DFT results

bulk ZnO (P63mc) in which lanthanum occupies 2.78% of the zinc positions (impurity density 1.2×10²¹ cm⁻³), periodic array of neutral dopants, at the undoped r2SCAN lattice, no spin-orbit coupling by LAK on r²SCAN geometries (remark: the same calculation in HSE06 missed its lab check) → EF − EV 2.679 eV, energy upshift ΔE of the fundamental absorption edge 1.352 eV, optical effective mass of electrons m*_opt 0.473 m₀, unscreened free-carrier plasma energy 1.85 eV
β-Ga2O3:Ce (C2/m) with [Ce] = 1.6×10²¹ cm⁻³ (4.17% of the Ga sites), periodic array of neutral dopants, site beside 6 O, at the undoped r2SCAN lattice, site symmetry m, no spin-orbit coupling by r2SCAN (remark: the same calculation in HSE06 missed its lab check; dopant states pin the Fermi level, so the carrier count is an estimate) → EF − EV 3.692 eV, energy upshift ΔE of the fundamental absorption edge 0.733 eV